Calculated properties

| formula | symmetry | functional | result |
|---|---|---|---|
| rhombohedral Ba3 Mo1 O6 | R-3, #148 | r2SCAN | computed bandgap 2.78 eV |
| monoclinic B2 K1 O6 V1 | Cc, #9 | r2SCAN | formation energy -2.54 eV per atom |
| monoclinic Br1 F1 Fe1 | C2/m, #12 | r²SCAN+rVV10 | formation energy -1.47 eV per atom |
| CaEu3Se4 | Cmmm | r²SCAN+rVV10 | calculated density 6.11 g cm⁻³; E_hull (compound itself excluded from the hull) 10 meV atom⁻¹; atomisation energy per atom 4.87 eV per atom; total DOS at the Fermi energy 0.22 per eV per atom |